compound  case  functional  remark  result
the transition state in the aqueous cleavage of the Si-Si bond of Si(OH)3-SiH3 (a cluster model of silicon) by HF  no further explicit waters, etchant at 1 mol/L, direct path with no adduct; at this point: Si-F forms, Si-Si breaks and H transfer  ωB97M-V/SMD//B3LYP-D4  -  Wiberg bond order (WBO) of the silicon–silicon bond to the leaving group 0.36; IAO charge on the central Si atom 1.77 e; leaving Si atom charge (IAO) 0.51 e; Wiberg index of the developing Si···F bond 0.15
amorphous form of InGaZnO4  In atom (with a share of the trapped electrons; neighbours O at 2.08, 2.18, 2.21 and 2.27 Å; nearest metal Zn at 3.02 Å; 1.75 Å from the defect) at an O vacancy (charge 0; the missing O was bonded to 3 In; nearest metals In at 1.7 Å, In at 1.8 Å, In at 2.1 Å, Zn at 3.1 Å and In at 3.2 Å)  LAK ΔSCF on r²SCAN geometries  not checked against measurements; a learned potential made the glass  In 3d core-level binding energy shift relative to the In average in the defect-free film -0.42 eV